Simulation summary

Calculations on Ag2InAlSeS3 [P1] with LDA yield a cell volume per atom of 22 Å³ per atom.
With PBEsol, we obtain for RbK4CuSb2 [R-3m] an elastic tensor component C13 of 4.89 GPa, an elastic tensor component C33 of 41.95 GPa, an elastic tensor component C44 of 1.24 GPa and a Poisson's ratio (Hill) of 0.358.
Calculations on Rb2LiIrBr6 [P-3m1] ((11-20) plane strained biaxially by +1.2%) with r2SCAN (remark: without LO-TO splitting) yield a maximum zone-center phonon frequency (no LO-TO splitting) of 264 cm-1.
Calculations on pyrophyllite dehydroxylate (Al2Si4O11) with SevenNet-0+D3(BJ) (machine-learned potential) yield a min. optical phonon freq. at Γ (imag. as negative) of 64.17 cm-1.
Measurements on unstrained DyIrSi3 (I4mm) find an ordered moment of 8.7 μB (for Dy, average moment, incommensurate modulated structure, 161Dy Mossbauer). With r2SCAN, we obtain for DyIrSi3 [I4mm] (+2% uniaxial deformation along [100], cell otherwise fixed) (remark: doubtful: the cells may be in different spin or electronic states, so their differences needn't come from the stated change) a DOS within ~0.2 eV of EF of 0.689 states/eV per atom, a spin polarization ratio near the Fermi energy of -63.87 %, a largest local magnetic moment (spin contribution) of 4.554 Bohr magnetons, a strain energy Es of -11.75 meV/atom and a longitudinal stress in uniaxial tension (+) or compression (−) of 3.540 GPa.
Calculations on RbNbO3 [R3m] (on the lattice of KNbO3) with HSE06 yield a computed electronic band gap of 3.9 eV.
Calculations on RhSi2 [Fm-3m] with PBEsol yield a formation enthalpy of -0.6 eV atom⁻¹.
With HSE06, we obtain for Na2TlInF6 [R3] (+3% shear, axes [0001] and [11-20]) a computed direct gap Eg,dir of 5.523 eV.
Calculations on ScHfMo4 [F-43m] (at 10 GPa) with PBEsol (remark: without LO-TO splitting) yield a maximum zone-center phonon frequency (no LO-TO splitting) of 366 cm-1.
Calculations on ordered Sn0.25Si0.75 [Pmma] with rMS-RPBEl yield a DOS within ~0.2 eV of EF of 0.097 states/eV per atom.
With MS-B86bl, we obtain for RuNi3Si8 [Pm-3m] a computed electronic band gap of 0.0 eV.
Calculations on PbSi3CGe3 [Amm2] with PBEsol yield a density of 5.770 g cm⁻³, a mean nearest-neighbor separation of 2.248 Å, an a-axis length of 3.625 Å, a b of 8.372 Å, a c-axis lattice parameter of 9.890 Å and a ⟨d⟩ from the Pb site to its 4 NNs of 2.738 Å.
With r2SCAN, we obtain for ordered Sn0.375Si0.125Ge0.5 [Cm] (under uniaxial strain of -3% in the [001] direction) (remark: without LO-TO splitting) a maximum zone-center phonon frequency (no LO-TO splitting) of 346 cm-1.
Calculations on BeAgVO4 [I-4] with r2SCAN yield a cell volume per atom of 13 Å³ per atom.
With PBEsol, we obtain for ordered Cd0.5Hg0.5S [P3m1] (remark: without LO-TO splitting) a maximum zone-center phonon frequency (no LO-TO splitting) of 291 cm-1.
With LDA, we obtain for Pb3Si5 [I-42m] an elastic tensor component C33 of 90.27 GPa, an elastic tensor component C44 of 43.78 GPa, a Poisson's ratio (Hill) of 0.253, a longitudinal wave velocity of the polycrystalline aggregate of 4.176 km s⁻¹, a shear sound speed (polycrystalline) of 2.402 km s⁻¹ and a Debye characteristic temperature from elastic data of 266.4 K.
With PBEsol, we obtain for Ba3CdO4 [Cmmm] a cell volume per atom of 19 Å³ per atom.
Calculations on CaTaNO2 [I4/mcm] with PBEsol yield an elastic tensor component C33 of 522.8 GPa, an elastic tensor component C44 of 116.7 GPa, a Poisson's ratio (Hill) of 0.235, a longitudinal wave velocity of the polycrystalline aggregate of 7.018 km s⁻¹, a shear sound speed (polycrystalline) of 4.128 km s⁻¹ and a Debye characteristic temperature from elastic data of 594.7 K.
Calculations on Ag3BiTe4 [I-42m] with r2SCAN+SOC yield a cell volume per atom of 34 Å³ per atom.
Calculations on AgCu [P4/nmm] with PBEsol yield a cell volume per atom of 14 Å³ per atom.
With HSE06, we obtain for GaAlB2N4 [Pm] a computed direct gap Eg,dir of 5.485 eV.
Calculations on Ba2CaMgN8 [C2] with PBEsol yield a bulk modulus K of 44 GPa.
Calculations on CSi3 [Cm] with LDA yield a DOS within ~0.2 eV of EF of 0.109 states/eV per atom.
Calculations on Ca4NBiTe [Cmcm] with r2SCAN (remark: without LO-TO splitting) yield a maximum zone-center phonon frequency (no LO-TO splitting) of 447 cm-1.
Calculations on Ba4Pd4Te3Se [Imm2] ((010) plane strained biaxially by +1%) with PBEsol yield a DOS within ~0.4 eV of EF of 0.119 states/eV per atom, a strain energy Es of 2.453 meV/atom and an average of the two in-plane principal stresses (tension taken as positive) of 1.457 GPa.
Calculations on Y2W2O9 [P-1] with r2SCANh yield a computed direct gap Eg,dir of 4.218 eV.
With PBEsol+DMFT, we obtain for PtIrCu2 [Fm-3m] a largest long-lived d-shell local moment in the paramagnetic state of 0.029 Bohr magnetons, a maximum instantaneous local moment of a d shell of 0.427 Bohr magnetons and a QP mass enhancement of 1.008.
With HSE06, we obtain for In3SbAs2 [I-4m2] a computed direct gap Eg,dir of 0.182 eV.
Calculations on Cd2SnSiP4 [I-4] ((110) in-plane biaxial strain of +2.4%, no out-of-plane cell relaxation) with HISS+SOC yield a computed electronic band gap of 2.0 eV.
Calculations on VIr3 [Pm-3m] with HSE12+SOC yield a DOS within ~0.2 eV of EF of 0.303 states/eV per atom and a Fermi velocity averaged over the Fermi surface of 6.670 10⁵ m/s.
Calculations on Ba2SrNa [P4mm] with OFR2 yield a formation enthalpy of 0.0 eV atom⁻¹.
Calculations on Ca3ZnN2O [P4/mmm] with revTPSS yield a directional harmonic mean hole mass ⟨1/mh*⟩⁻¹ of 0.676 m0.